Simulation summary

According to PBEsol, the Al adatom on Al/Cu-terminated D513 Cu2Al3(11-20) (ideal bulk-truncated surface) (remark: not checked against measurements; this ideal face wouldn't be stable in equilibrium) has an effective formation energy (against the bulk, stoichiometric crystal at 300 °C) of -0.07 eV.

At the optB88-vdW//rev-vdW-DF2 level, atomic oxygen adsorbed on molybdenum (110) with C6H6 preadsorbed at 1.1 per nm² (slab area 1.75 × 10⁻¹⁴ cm² per cell) (remark: the same calculation in rev-vdW-DF2 missed its lab check on clean surfaces; the clean surface's cell may differ in width) shows a change in adsorption energy from the clean surface (positive if weaker) of -0.04 eV.